Calculated properties

With r2SCAN meta-GGA, we obtain for Al7Au2Y3 in No. 65 a volume-normalised absorption cross-section of a small spherical particle in water over 400–700 nm of 16 μm²/μm³ and a volume-normalised absorption cross-section of a small spherical particle in water over 700–1350 nm of 6.0 μm²/μm³.